hybrid DFT (HSE06) predicts that V_O near the a-Al₂O₃/a-SiO₂ interface (distance to interface 2 = 4.1 Å, in a-Al₂O₃, Al coordination number 3) (remark: one site in one model; a metastable level; includes a wider rearrangement of the stack; the carrier is trapped on other atoms nearby; not converged with the cell's size; an unsure charge correction; a lower structure may be missing; this method missed its lab check; includes rebonding) has a vertical CTL (+1 → +2) referenced to the VBM of a-Al₂O₃ of 2.12 eV, a Franck-Condon shift in the final state of the +1 → +2 charge transition of 2.26 eV and a mass-weighted structural difference between the equilibrium geometries in charge states +2 and +1 of 23.5 amu^½ Å.